Simulation summary

The reaction RuCp2 → C10H9Ru* + H* (by C-H scission, with the H going to the surface's N; RuCp2 = bis(cyclopentadienyl)ruthenium) at a full inhibitor layer of butanethiol (bound by BuSH → C4H9S* + ½ H2; 5.6 per nm²), less one molecule per cell, on clean TiN(100) (1.78 nm² cell, gas at 10 Pa) was studied in transition-state theory on r2SCAN+rVV10 (remark: not checked against measurements; a higher saddle may lie on the way; an unconfirmed saddle; other bonds change too; the reference layer relaxed to a lower form; with estimated vibrations), where its Arrhenius Ea of the reaction from the adsorbed state at 250 °C equals 3.61 eV, its log10 of the pre-exponential factor for the reaction from the adsorbed state in s⁻¹ at 250 °C equals 12.8, its log10[k(250 °C)/s⁻¹] for the adsorbed precursor state reacting equals -22.0, its log10(k_rev/s⁻¹) at 250 °C equals 4.5 and its log10 of the gross forward rate per site in s⁻¹ at 250 °C, not corrected for the reverse reaction equals -30.1.
Within LAK on r2SCAN geometries, an In atom (bonded to 5 O at 2.02 to 2.29 Å) in amorphous InGaZnO4 (defect-free, quenched sample 2) (remark: such values missed their lab check, which had only other elements; a learned potential made the glass) is found to have a ¹¹⁵In quadrupole coupling C_Q (eQV_zz/h) of 173 MHz.
Mg on Al's site in α-Al2O3 in R-3c (in its lowest form at each charge) was studied in hybrid DFT (HSE06) (remark: not checked against measurements), where its ε(0/−) − Ev equals 0.69 eV, its pressure coefficient of the energy separation from the VBM up to the (0/-1) level equals -5 meV/GPa and its rate of change with pressure of EC − ET for the (0/-1) level equals 56 meV/GPa. In experiments on Al2O3 (sapphire, R-3c), the defect level above the valence band is 0.7 eV (single crystal, for Mg, 220 to 300 K, acceptor, thermal energy to free trapped hole, compensated crystals after UV excitation, thermal recombination kinetics).
Within r2SCAN+rVV10, lithium- and hafnium-codoped wurtzite AlN, with 12.5% and 25% of cation sites occupied, respectively (stress-free, one quasi-random Al30Hf12Li6N48 cell, single domain) (remark: not checked against measurements) is found to have a second-order elastic constant C11 of 281 GPa, a second-order elastic constant C12 of 132 GPa, a second-order elastic constant C13 of 123 GPa, a second-order elastic constant C33 of 161 GPa and a second-order elastic constant C44 of 104 GPa.
the Hg-Tl compound HgTl in Pm-3m (r2SCAN structure) was studied in PBEsol + Boltzmann transport with a constant mean free path (remark: not checked against measurements), where its Δρ⊥/ρ0 (orbital, averaged over three axes, Bλ = 100 T·nm) equals 0.39 %, its Δρ⊥/ρ0 (orbital, averaged over three axes, Bλ = 1000 T·nm) equals 13 %, its ordinary (orbital) longitudinal magnetoresistance averaged over three axes at a field–mean-free-path product of 100 T nm equals 0.15 % and its ordinary (orbital) longitudinal magnetoresistance averaged over three axes at a field–mean-free-path product of 1000 T nm equals 4.6 %.
Within ωB97M-V/SMD//B3LYP-D4, the aqueous cleavage of the Si-Br bond of Si(SiH3)3-Br (a cluster model of silicon after a halogen's etch) by water (helped by F⁻) (3 further explicit waters, etchant at 1 mol/L, associative path) (remark: this method missed its lab check) is found to have a relative electronic energy of the pre-reactive complex (separated reactants set to zero) of -32.6 kJ/mol, a ΔE_elec of the intermediate (adduct) vs. separated reactants of -53.0 kJ/mol, a relative electronic energy of TS2 (Si–Br scission with 2 H transfers, separated reactants = 0) of -53.3 kJ/mol and an electronic energy of the post-reaction complex with respect to the separated reactants of -82.6 kJ/mol.
Within scalar-relativistic r2SCAN, a neutral B atom interacting with a neutral Cu atom in vacuum (lowest electronic state found, spin-unrestricted) is found to have a spin-squared expectation value ⟨S²⟩ at 0.35 Å of 2.02, a spin-squared expectation value ⟨S²⟩ at 0.4 Å of 2.02, a spin-squared expectation value ⟨S²⟩ at 0.45 Å of 2.02, a spin-squared expectation value ⟨S²⟩ at 0.5 Å of 2.02, a spin-squared expectation value ⟨S²⟩ at 0.6 Å of 2.05 and a spin-squared expectation value ⟨S²⟩ at 0.7 Å of 2.01.
Within r2SCAN+rVV10, Hf0.5Zr0.5O2 (polar orthorhombic Pca2₁) doped with La on 6.25% of the cation sublattice and charge-balanced by vacancies on 1.56% of O sites ((111) film at +2% biaxial strain, one quasi-random Hf15Zr15La2O63 cell, uniform polarization reversal through the tetragonal structure) (remark: the tetragonal structure is distorted) is found to have a VTS per cation of 34.74 Å³ and a computed VBM–CBM gap (at the transition state) of 3.80 eV.